{"formula": "zb-Al0.75Sc0.25N:In with In on 2.08% of cation sites", "case": "stress-free, one quasi-random Al35Sc12InN48 cell", "xc": "DFT (r2SCAN)", "remark": "not checked against measurements", "lattice constant a [Å]": 4.509}
{"formula": "surface reaction CH3NHCH_ads → CH3NHC_ads + H_ads on single-crystal Rh(111)", "xc": "optB88-vdW//rev-vdW-DF2", "remark": "not checked against measurements", "reaction energy (each species adsorbed separately) [eV]": -0.40}
{"formula": "perovskite SrHfO3", "case": "stress-free, space group Pnma, pseudocubic axes a ≤ b ≤ c", "xc": "DFT-PBEsol", "remark": "the same calculation in PBEsol on the r2SCAN+rVV10 structure missed its lab check", "optical permittivity along a": 4.42, "optical permittivity along b": 4.45, "optical permittivity along c": 4.45}
{"formula": "nickel monosilicide", "sg": "No. 62", "case": "(201) facet, outer planes as cut: Si/Ni/Ni/Si at depths of 0.0/0.1/0.9/1.0 Å, axes: 5.2 × 3.4 × 5.6 Å", "xc": "optB88-vdW//rev-vdW-DF2", "remark": "not checked against measurements", "work function [eV]": 5.12, "experimental value": "NiSi (Pnma): work function = 4.82 eV"}
{"formula": "the gas-phase reaction RuCl4 → RuCl3 + Cl", "xc": "a collision-limit estimate on ωB97M(2)//PBE0-D3(BJ)", "remark": "not checked against measurements; a ground state's spin is unsure", "log10 of an upper bound on the high-pressure rate constant in s⁻¹ (200 °C)": -10.3, "log10 of an upper bound on the high-pressure rate constant in s⁻¹ (300 °C)": -5.3, "log10 of an upper bound on the high-pressure rate constant in s⁻¹ (400 °C)": -1.8}
{"formula": "a free-standing (201) film of 12 cation layers cut from antipolar orthorhombic (Pbca) HfO2", "case": "indexed on a 10.0 × 5.2 × 5.0 Å cell, bare", "xc": "one-shot HSE06 on r2SCAN+rVV10 orbitals and geometries", "remark": "this method missed its lab check; the k-mesh can miss a band edge", "ionisation energy (from the bulk band edge, mean of both faces) [eV]": 7.19}
{"formula": "clean Si(001)-2×1, with one C atom just under the site", "case": "reaction PH3(g) → PH2* + H* (dissociative adsorption) at the two atoms of one dimer (bare Si and bare Si), 2.36 nm² cell", "xc": "r2SCAN+rVV10", "remark": "this method missed its lab check on barriers", "transition-state energy (relative to the separated reactants) [eV]": -0.51, "reverse barrier [eV]": 2.03}
{"formula": "amorphous oxide with a metal composition of In:Ga:Zn = 1:1:4", "case": "Zn atom (with a share of the trapped electrons; neighbours O at 2.00, 2.01 and 2.03 Å; nearest metal Zn at 2.58 Å; 3.85 Å from the defect) at interstitial H (charge -1; as a hydroxyl; nearest metals Zn at 2.5 Å, In at 2.5 Å, Zn at 2.6 Å, Zn at 2.6 Å and In at 2.7 Å)", "xc": "DFT (r2SCAN)", "remark": "a learned potential made the glass; it may ionize in a larger cell; metals trap two of the electrons, and in HSE06 such forms are almost never as stable as charge +1; includes a lasting rearrangement of the glass", "gain of s electrons in the atom's sphere (relative to the same atom without the defect)": 0.08}
{"formula": "CCCCC on the Ru/Si-terminated CsCl-type RuSi(110) surface", "xc": "r2SCAN+rVV10//rev-vdW-DF2", "remark": "the same calculation in rev-vdW-DF2 missed its lab check", "formation energy (against CH4(g) and H2(g)) [eV]": 11.24}
{"formula": "near-interface Ge dangling bond with three O back-bonds at GeO2/Ge(001)", "case": "3.7 Å into the amorphous GeO2 from interface 2, total charge 0, reaction: Ge• + H2 → Ge-H + H", "xc": "HISS", "remark": "one path at one site in one model; not checked against measurements", "forward barrier [eV]": 1.11, "reverse barrier [eV]": 0.25, "reaction energy (final less initial state) [eV]": 0.86}
{"formula": "reaction Al(iPr-amd)(C2H5)* → Al(iPr-amd)* + C2H5* on Al-terminated θ-CuAl2(001)", "case": "iPr-amd: N,N'-diisopropylacetamidinate", "xc": "harmonic transition-state theory on rev-vdW-DF2", "remark": "this method missed its lab check on barriers; the saddle has no imaginary mode on a rigid slab", "log10 of the forward rate constant in s⁻¹ (200 °C)": 4.1, "log10 of the forward rate constant in s⁻¹ (300 °C)": 5.5, "log10 of the forward rate constant in s⁻¹ (400 °C)": 6.5, "log10 of the backward rate constant in s⁻¹ (300 °C, per site at unit coverages)": 7.2}
{"formula": "bare W(110) surface", "case": "surface W atom (bonded to H and 10 W, and to C and Al of the adsorbate; 0.1 Å above the adsorbate-free surface's top heavy atom) beside reacted AlEt3 (split into C2H5Al (on W) and 2 × C2H5 (on W)), coverage 0.88 per nm²", "xc": "RPBE ΔSCF on r2SCAN+rVV10 geometries", "remark": "its lab check passed, but had no case like this; other products may be lower", "core-level W 4f7/2 binding energy (from the Fermi level, calibrated to one measured line) [eV]": 31.34, "core-level W 4f7/2 binding-energy shift (relative to the substrate's own line) [eV]": -0.05}
{"formula": "IGZO", "sg": "No. 10", "case": "V_O center, with its cations ordered, on the O site with 3 In + 1 Zn neighbours at a mean 2.12 Å, net spin 1 μB at charge +1 and 0 μB at charge 0, in a metastable form at charge 0", "xc": "DFT (r2SCAN)", "remark": "one charge is never the lowest (negative U); such values missed their lab check", "relaxation energy (charge +1, from the geometry of charge 0) [eV]": 1.07, "relaxation energy (charge 0, from the geometry of charge +1) [eV]": 0.76}
{"formula": "gaseous MoClI", "case": "name: chloroiodomolybdenum", "xc": "CCSD(T)//ωB97X-D3(BJ)", "remark": "not checked against measurements; probably a little low, as the bonds to iodine come out too short", "vertical electron affinity [eV]": 1.97, "anion vertical detachment energy [eV]": 2.83}
{"formula": "indium(III) antimonide", "sg": "No. 216", "case": "In-site Ca at the (111) ISF, charge -1", "xc": "r2SCAN (VASP)", "remark": "not checked against measurements; uncertain by about 0.005 eV from the potential step across the fault", "segregation energy (on the site nearest the fault plane, negative if bound, from the side of the polar fault on which the guest's energy is lower) [eV]": -0.087}
{"formula": "silicon", "case": "N_Si-Au_Si complex, charge +1, spin 1/2, about C1 symmetry, nucleus: Si with 4 Si at 2.35 to 2.36 Å, 3.76 Å from the atom with the most spin", "xc": "hybrid DFT (HSE06)", "remark": "the isotropic part lacks core polarization", "isotropic ²⁹Si hyperfine coupling a [MHz]": -17.0, "axial ²⁹Si hyperfine coupling b (A∥ = a + 2b) [MHz]": -4.78}
{"formula": "α-cristobalite SiO2(101) surface with 4.9 single silanol groups per nm²", "case": "band of the Si-O stretch of OH bonded to Si (mixed with the bend of OH bonded to Si; motion of the slab's own bonds; 3 modes per cell) at the reacting site before the step O-H* + Mo(NtBu)2(NMe2)2 → O-Mo(NtBu)2(NMe2)* + HNMe2, 1.6 nm² cell", "xc": "r2SCAN+rVV10", "mean length of the stretching bonds [Å]": 1.630, "Cartesian force constant between the bond's two atoms (along the bond) [eV/Å²]": 26.2, "share of the named motion in the band [%]": 52}
{"formula": "gallium(III) phosphide", "case": "F_i center, charge -1, no free-carrier scattering", "xc": "r2SCAN + T-matrix and Boltzmann transport", "remark": "this method missed its lab check on dopants that give free carriers; the defect's scattering is probably a little low", "threshold defect concentration (lowering the lattice thermal conductivity at 300 K by 10%) [cm⁻³]": 3.4e+18, "threshold defect concentration (lowering the lattice thermal conductivity at 300 K by 50%) [cm⁻³]": 7.4e+19}
{"formula": "H penetration into NiAl(110) (Al/Ni termination)", "case": "1.4 H atoms/nm², from its most stable site up to 2.15 Å deep to that 2.15 to 4.3 Å deep", "xc": "r2SCAN+rVV10 on rescaled rev-vdW-DF2 geometries", "remark": "not checked against measurements", "overall barrier (without zero-point energy) [eV]": 0.64}
{"formula": "HfO2 doped with 12.5% W (cation-site basis) in the polar orthorhombic Pca2_1 phase, with 6.25% cation vacancies (cation-site basis) as charge compensation", "case": "stress-free, one quasi-random Hf26W4O64 cell, single domain, axis 1 the long one and 3 along the polarization as counted from fluorite", "xc": "DFT-PBEsol", "remark": "not checked against measurements", "piezoelectric constant d33,f of a clamped film (along c) [pm/V]": -5.39}
{"formula": "thermal atomic layer deposition of PtSi from sequential Pt(CH2CHCH2)2 and SiH3Cl pulses on the silicon-terminated PtSi(011) surface (lattice parameters b < a < c)", "case": "doses: 10 Pa for 2 s then 100 Pa for 10 s, with 5 s purges", "xc": "a mean-field microkinetic model on r2SCAN+rVV10//rev-vdW-DF2 (worse than guessing on published processes)", "remark": "this model missed its lab check; growth from the precursor alone may be false; the model has no sink for the precursor's carbon, so any that stays limits growth; some by-products' volatility is assumed; saturation is unsure, as dense layers rebuild the surface; no growth of PtSi, with solid C favoured; that may be false, as this functional puts deposition too far uphill; not yet steady", "net Pt growth per cycle (200 °C) [atoms/nm²]": 0.0093, "net Si growth per cycle (200 °C) [atoms/nm²]": 0.0083, "net Pt growth per cycle (300 °C) [atoms/nm²]": 0.030, "net Si growth per cycle (300 °C) [atoms/nm²]": 0.030}
{"formula": "hexagonal ZnO (P63mc) with La substituting for 2.78% of the Zn atoms (1.2×10²¹ cm⁻³)", "case": "periodic array of neutral dopants, at the undoped r2SCAN lattice, no spin-orbit coupling", "xc": "DFT (r2SCAN)", "remark": "not checked against measurements", "dopant scattering potential for electrons (rms matrix element times cell volume, between states 0.60 Å⁻¹ apart and 1.05 eV from the band edge) [eV Å³]": 46}
{"formula": "amorphous SiOCN (hydrogen content 11 at.%, cell composition Si40O40N18C10H14)", "case": "reaction Si-N + HF → Si-F + H-N of one molecule with one Si-N bond, mean over 2 typical bonds", "xc": "rev-vdW-DF2 on r2SCAN+rVV10 geometries", "remark": "barely checked against measurements; the glass is a bond-switching model; probably about 0.2 eV too low, to judge by coupled cluster on molecules; the molecule may have easier ways to react; at some sites the attacked bond doesn't fully break", "transition-state energy (relative to the free gas and the empty glass) [eV]": 1.05, "activation barrier (from the molecule's lowest state beside the bond) [eV]": 1.31}
{"formula": "(Li, Al)-codoped w-ZnO with Li on 25% and Al on 25% of cation sites", "case": "stress-free, one quasi-random Zn24Li12Al12O48 cell", "xc": "r2SCAN+rVV10", "remark": "this method missed its lab check", "optical permittivity perpendicular to c": 3.45, "optical permittivity along c": 3.52}